Mg_5 cluster on hydroxylated α-Al2O3(0001) with 15.3 bridging OH groups per nm², lowest-energy isomer identified, without surface reaction by DFT (PBEsol) (remark: the same calculation in r2SCAN+rVV10 missed its lab check) -> average adatom–adatom binding energy per atom of the cluster, isolated-adatom reference (positive = attractive) 0.44 eV, energy per metal atom referenced to the bulk phase of the metal 0.86 eV, cluster binding energy per atom with respect to atoms in vacuum (> 0 if bound) 0.85 eV, reaction energy for dissociation into adsorbed fragments of 3 and 2 atoms 1.18 eV